DFT results

double perovskite TiZnGd2O6 was studied in r²SCAN, where its κ-weighted median phonon MFP (r2SCAN, BTE, 300 K) equals 38.9 nm and its four-phonon contribution to the total scattering rate of heat-carrying phonons at 300 K (BTE, r2SCAN) equals 8.6 %. IrY6O12 (R-3) was studied in r²SCAN, where its κ-weighted median phonon MFP (r2SCAN, BTE, 300 K) equals 46.3 nm and its four-phonon contribution to the total scattering rate of heat-carrying phonons at 300 K (BTE, r2SCAN) equals 7.2 %. SrGe4O9 (P321) was studied in r²SCAN, where its κ-weighted median phonon MFP (r2SCAN, BTE, 300 K) equals 4.3 nm and its four-phonon contribution to the total scattering rate of heat-carrying phonons at 300 K (BTE, r2SCAN) equals 13.2 %. Within r²SCAN, Ba2SrB18 (P4/mmm) is found to have a κ-weighted median phonon MFP (r2SCAN, BTE, 300 K) of 163.9 nm, a four-phonon contribution to the total scattering rate of heat-carrying phonons at 300 K (BTE, r2SCAN) of 6.0 % and a lattice thermal conductivity enhancement on isotopic purification at 300 K (r2SCAN) of 14.1 %. Pt2Tm5Te2 (Cmce) was studied in r²SCAN, where its κ-weighted median phonon MFP (r2SCAN, BTE, 300 K) equals 12.6 nm and its four-phonon contribution to the total scattering rate of heat-carrying phonons at 300 K (BTE, r2SCAN) equals 6.5 %. kesterite-type SnZnCu2Se4 was studied in r²SCAN, where its κ-weighted median phonon MFP (r2SCAN, BTE, 300 K) equals 225.7 nm and its four-phonon contribution to the total scattering rate of heat-carrying phonons at 300 K (BTE, r2SCAN) equals 16.4 %. PtSe2 (P-3m1) was studied in r2SCAN+rVV10, where its κ-weighted median phonon MFP (r2SCAN, BTE, 300 K) equals 91.0 nm and its four-phonon contribution to the total scattering rate of heat-carrying phonons at 300 K (BTE, r2SCAN) equals 4.9 %. Within r²SCAN, EuF2 (Fm-3m) is found to have a κ-weighted median phonon MFP (r2SCAN, BTE, 300 K) of 28.2 nm and a four-phonon contribution to the total scattering rate of heat-carrying phonons at 300 K (BTE, r2SCAN) of 7.9 %.